Calculated properties

compound	system	method	remark	result
corundum (Al2O3)	aluminum vacancy (V_Al), defect charge of -3	r²SCAN	such values missed their lab check, which had only other elements	initial-state chemical shift of the aluminum 2p binding energy for one atom 0.0 Å from the centre of the defect, referenced to the perfect lattice -1.04 eV; initial-state chemical shift of the aluminum 2p binding energy for one atom 3.5 Å from the centre of the defect, referenced to the perfect lattice -1.06 eV; initial-state Al 2p core-level binding-energy shift relative to the perfect crystal, averaged over 2 atoms 4.4 Å from the defect center -1.69 eV
w-AlN	zinc replacing aluminum (Zn_Al), defect charge of -1	r²SCAN	such values missed their lab check, which had only other elements	initial-state Al 2p core-level binding-energy shift relative to the perfect crystal, averaged over 12 atoms 3.1 Å from the defect center -0.61 eV